Q: What does r2SCAN give for self-trapped holes (a peroxide at charge +2) in amorphous InGaZnO4 (cooled at 270 K/ps) (on atoms within a few Å of an O site at the top of the valence band, originally bonded to Zn at 1.94 Å, Zn at 1.99 Å, Zn at 2.00 Å, In at 2.22 Å) (remark: a learned potential made the glass; not checked against measurements, and a related check on crystals missed; a single hole may be bound too weakly; one site in one model; includes a lasting rearrangement of the glass; the holes would rather be in the valence band)?
A: The effective U parameter (correlation energy) is -0.21 eV.

Task: estimate the RPBE//rev-vdW-DF2 result for the reaction Mo(CH2CHCH2)Cp(CO)2* → MoCp(CO)2* + CH2CHCH2* on Mo(110) precovered with 4.6 H per nm² (1.75 nm² of surface per periodic cell) (remark: only an estimate, as no saddle converged; the clean surface's value is doubtful).
Answer: transition-state energy relative to that on the clean surface, both referenced to the gas phase 0.08 eV

Task: estimate the HSE06-D3(BJ)//r²SCAN+rVV10 result for the reaction O-Mg(C5H5)* + H2O + H2O → O-Mg(OH)* + CpH + H2O (co-reactant's ligand exchange; following O-H* + MgCp2 → O-Mg(C5H5)* + CpH; the grafted Mg is bonded to one O and one OH of the surface) on SiO$_{2}$(101) surface (α-cristobalite) bearing 4.9 OH/nm² as single silanols (cell cross-section 1.63 nm² parallel to the surface) (remark: r2SCAN+rVV10 missed its lab check on barriers).
Answer: energy barrier measured from the adsorbed state 1.24 eV, saddle-point energy relative to the separated reactants -0.66 eV, E$_{a}$,rev (from adsorbed products) 0.94 eV and overall energy barrier including desorption (largest rise from any state to a later one) 1.87 eV

Q: What does optB88-vdW//rev-vdW-DF2 give for the reaction Ti(CH3CH(CH3)O)* → Ti(CH3C(CH3)O)* + H* on Al-terminated Al3Ti(110) (remark: this method puts whole depositions too far uphill)?
A: The reaction energy for separately adsorbed reactants and products is 0.55 eV.

Task: estimate the HSE06 (partly with r²SCAN force constants) + T-matrix and Boltzmann transport result for Sb$_{\mathrm{Ga}}$ in wurtzite GaN (P6$_{3}$mc) (+2 charge state, 1 × 10²⁰ defects per cm³, excluding scattering by free carriers, isotropic average) (remark: the same calculation in r2SCAN missed its lab check on dopants that give free carriers; the defect's scattering is probably a little low).
Answer: κ$_{L}$ at 200 K 236 W/(m·K), κ$_{L}$ at 400 K 116 W/(m·K) and κ$_{L}$ at 600 K 79.0 W/(m·K)

Q: What does PBEsol ΔSCF on r²SCAN+rVV10 geometries give for a C atom (in C4H10AlO; bonded to 3 H and C; one of 2 alike) of reacted AlMe2(OiPr) (split into C4H10AlO (on Ru) and CH4 (with H from the slab, with no bond to the surface)) on ruthenium (0001) bearing a complete H adlayer in the fcc positions (adsorption density 0.99 nm⁻²) (remark: not checked against measurements; other products may be lower; the hole is probably overscreened in this small cell)?
A: The core-level C 1s binding-energy shift (relative to C bonded to 3 H and C in gaseous AlMe2(OiPr), after adding the adsorbate-free surface's work function) is -0.64 eV.

Q: What does HSE06 on r²SCAN+rVV10 geometries give for tetragonal (P42/nmc) HfO2 (clamped to the polar phase's (001) plane at -1% biaxial strain, in its own lowest orientation) (remark: the same calculation in r2SCAN+rVV10 missed its lab check)?
A: The energy relative to the polar orthorhombic Pca2_1 film is 76.5 meV per formula unit.

Q: What does HSE06-D3//r²SCAN+rVV10 give for HNMe2 adsorbed on Si(111), with one H on each top Si atom (associative (non-dissociative) adsorption at 0.87 nm⁻²) (remark: not checked against measurements)?
A: The adsorption energy E$_{ads}$ (negative = exothermic) is -0.31 eV.

Q: What does r²SCAN+rVV10 give for the reaction N-SiH2I* + H → N-SiH2* + HI (ligand's removal by a hydrogen atom; following N-H* + SiH2I2 → N-SiH2I* + HI; the grafted Si is bonded to one NH of the surface) on NH$_{2}$/NH-terminated β-Si$_{3}$N$_{4}$(0001) (6.0 and 6.0 nm⁻², respectively) (calculated in a cell of 1.50 square nanometers) (remark: not checked against measurements; the saddle may be that of another motion)?
A: The reaction barrier with respect to the adsorbed initial state is 0.19 eV, the relative energy of the TS (separated reactants = 0) is 0.03 eV, the activation barrier for the reverse reaction, starting from the adsorbed products is 0.03 eV and the overall energy barrier including desorption (largest rise from any state to a subsequent one) is 0.44 eV.

Task: estimate the HSE06 ΔSCF on r²SCAN+rVV10 geometries result for a surface Ti atom (bonded to 6 O; 1.5 Å below the adsorbate-free surface's top heavy atom) beside the adsorbed product of the step O-TiCl3* + H2O → O-TiCl2(OH)* + HCl (earlier: TiCl4 binds at O-H and loses Cl as HCl) on hydroxylated anatase TiO$_{2}$(001) slab with 4.7 terminally bound OH per nm² of surface (adsorption density 0.78 nm⁻²) (remark: its lab check passed, but had no case like this; the real surface's full reconstruction is left out; the product may have lower forms; less sure for a transition metal in a compound).
Answer: XPS chemical shift of Ti 2p3/2 from the substrate component 0.09 eV

Q: What does r2SCAN give for the Nb$_{\mathrm{Sn}}$–Zn$_{\mathrm{Sn}}$ pair in rutile O$_{2}$Sn (P4$_{2}$/mnm) (charge -1, atom: Zn with 6 O at 2.04 to 2.32 Å, part of the defect)?
A: The ground-state Bader charge of Zn is 1.42 e.

Q: What does CCSD(T)//ωB97X-D3(BJ) give for the gas-phase dissociation n-C5H12 → nPr + C2H5 (parent molecule: pentane) (remark: not checked against measurements)?
A: The dissociation energy at 0 K is 3.73 eV.

Task: estimate the r²SCAN-D4//ωB97X-D3(BJ) result for gaseous Ga(NEt2)3 (name: tris(diethylamido)gallium) (remark: not checked against measurements).
Answer: adiabatic IP 6.66 eV, adiabatic electron affinity E$_{ea}$ 0.22 eV and anion VDE 1.11 eV

Task: estimate the transition-state theory on r²SCAN+rVV10 (no better than guessing on published processes) result for the initial uptake of bis(tert-butylimido)bis(dimethylamido)molybdenum after the inhibitor acetylacetone (enol) (100 Pa; a full layer wherever it stays) on pristine Mo(110) compared to a-SiO$_{2}$ with a surface OH density of 4.1 per nm² (precursor partial pressure 10 Pa) (remark: this method missed its lab check on sticking probabilities; first steps on ideal surfaces, not a film's selectivity; one patch of a glass that a learned potential made; the slab has a lower form; this approach missed its lab check on selectivity; uptake on Mo(110) may be too low; uptake on SiO2 may be too high).
Answer: log10(R_Mo(110)/R_SiO$_{2}$) for uptake at 150 °C -53.3, log10(R_Mo(110)/R_SiO$_{2}$) for uptake at 250 °C -45.0 and log10(R_Mo(110)/R_SiO$_{2}$) for uptake at 350 °C -39.4

Q: What does LDA give for wurtzite AlN containing 25 at.% scandium relative to total cations ((0001) film, +3% biaxial strain, one Al$_{36}$Sc$_{12}$N$_{48}$ SQS) (remark: not checked against measurements)?
A: The low-frequency dielectric constant for E ⊥ c, clamped cell is 9.85 and the ε$_{∥}$(0) for E ∥ c at fixed strain is 15.54.

Task: estimate the B2GP-PLYP-D3(BJ)//ωB97X-D3(BJ) result for InCl$_{2}$(NSi$_{2}$H$_{6}$) → InCl$_{2}$ + NSi$_{2}$H$_{6}$ (gas phase) (remark: not checked against measurements).
Answer: dissociation energy at 0 K 3.34 eV

Task: estimate the r²SCAN+rVV10 result for a Cl monomer on Cu(111).
Answer: shortest adatom–Cu bond length at the global-minimum site 2.36 angstrom, adsorption height at the most stable site, measured from the clean surface's topmost atom 1.88 angstrom, q$_{Bader}$ at the most stable adsorption site -0.55 e, adatom local spin magnetic moment, magnitude, by Hirshfeld analysis at the energetically most favorable site 0.00 μB and E$_{hcp}$ − E$_{fcc}$ 0.002 eV

Task: estimate the RPBE on r²SCAN geometries result for Ti solute in tetragonal Si$_{2}$W (I4/mmm) (element-rich limits at μ$_{i}$ = μ$_{i}$(pure element) or where a vacancy formation energy reaches zero, other compounds neglected) (remark: the same calculation in r2SCAN missed its lab check; may not be converged with the cell's size; this route is in doubt).
Answer: equilibrium E$_{a}$ for W-vacancy-assisted diffusion from the ground-state site, W-rich 9.18 eV and equilibrium activation energy for diffusion by the W vacancy mechanism, relative to its most stable site (Si-rich limit) 8.27 eV

Q: What does r²SCAN+rVV10//rev-vdW-DF2 give for SiFCH3 adsorbed on Si-terminated C49-TiSi2(021) (axes a < c < b) (remark: the same calculation in rev-vdW-DF2 missed its lab check)?
A: The ΔE$_{f}$ [CH$_{4}$(g)/SiH$_{4}$(g)/HF(g)/H$_{2}$(g) reference] is -1.76 eV.

Task: estimate the r2SCAN result for N$_{\mathrm{i}}$ in cubic Al$_{2}$Au (Fm$\bar{3}$m) (remark: not checked against measurements).
Answer: defect formation energy relative to the lowest-energy N site at the Au-rich limit where a native defect becomes spontaneous 0.00 eV, defect formation energy relative to the lowest-energy N site at the Al-rich limit where a native defect becomes spontaneous 1.12 eV and relative formation energy of N (most stable site = 0) at chemical potentials midway between the two limits 0.20 eV

Task: estimate the HSE06 result for the N$_{\mathrm{i}}$–O$_{\mathrm{i}}$ pair in 4H-CSi (4H polytype, charge +2, spin 1/2, about Cs symmetry, nucleus: Si with 1 N at 1.68 Å, 1 O at 1.74 Å and 2 C at 1.77 Å, 1.68 Å from the atom with the most spin) (remark: the isotropic part lacks core polarization).
Answer: A$_{iso}$(²⁹Si) 20.2 MHz and b(²⁹Si) (A∥ = a + 2b) -0.49 MHz

Task: estimate the RPBE//rev-vdW-DF2 result for Co(CO)3(NO) adsorbed on Si-terminated CoSi2(111) precovered with 2.7 Co per nm² (1.12 nm² cell) (remark: the same calculation in rev-vdW-DF2 missed its lab check on clean surfaces; an adsorbed state may be short-lived; it may split as it lands; it binds differently on the clean surface).
Answer: adsorption energy penalty vs. the clean surface (positive = weaker binding) -0.87 eV

Q: What does r²SCAN+rVV10 give for the reaction Si-H + CH3OH → Si-OCH3 + H2 of one molecule with one Si-H bond in a-SiN:H with 20 at.% H (Si$_{44}$N$_{62}$H$_{26}$ model) (r(Si–H) = 1.49 Å, one bond selected for low E$_{product}$, attacked Si CN = 1 (H) + 3 (N), leaving H CN = 1 (Si)) (remark: the glass is a bond-switching model)?
A: The ZPE(pre-reaction complex) − ZPE(free molecule) − ZPE(empty glass) is 0.04 eV, the change in zero-point energy from the isolated gas molecule and empty glass to the transition state is -0.04 eV and the zero-point energy correction to the energy of reaction (from the gas-phase molecule and the empty glass, with the by-product released as free gas) is -0.19 eV.

Q: What does PBE0-D3(BJ)/SMD//B3LYP-D4 give for aqueous Sn–N bond cleavage by HF and H$_{3}$O⁺ in the Sn(OH)$_{3}$-NHSn(OH)$_{3}$ cluster model of an oxidized tin nitride surface (3 additional explicit water molecules, 1 M preassociated etchant, incoming ligand binds to the metal first) (remark: this method missed its lab check; the change with temperature is unreliable; the metal has fewer neighbors than in many solids, so may react far more easily than its film; the metal may hold too few waters; ωB97M-V's barriers on metals are below measured ones; forms with a further bridge, which can be much lower, were left out)?
A: The log10 of the pseudo-first-order Eyring rate constant per bond in s⁻¹ at 80 °C and 1 mol/L preassociated etchant is 2.1.